Simulation summary

Within DFT (PBEsol), hexagonal AlCo5 (space group P-62m, #189) (+2% biaxial strain in the (0001) plane) is found to have a mean density of states in a window of roughly ±0.2 eV centred on EF of 1.235 states/eV per atom, a DOS spin polarization near EF of -61.71 %, a largest atomic spin magnetic moment of 1.426 μ_B, a MCA energy (positive for easy-axis anisotropy) of 0.041 meV atom⁻¹, a MAE density (easy axis if positive) of 0.592 MJ/m³ and a M_orb for the most magnetic atomic species of 0.075 μ_B.
Within DFT (PBEsol), MgIr2Ga2 (space group P4/mbm) (at 3 GPa) is found to have a mean density of states in a window of roughly ±0.2 eV centred on EF of 0.245 states/eV per atom.
Within r2SCAN meta-GGA, trigonal AlSi2Y (space group P-3m1, #164) is found to have a mean density of states in a window of roughly ±0.2 eV centred on EF of 0.263 states/eV per atom.
Within r2SCAN meta-GGA, monoclinic Au2In3Sc2 (space group C2/m, #12) is found to have a mean density of states in a window of roughly ±0.2 eV centred on EF of 0.364 states/eV per atom.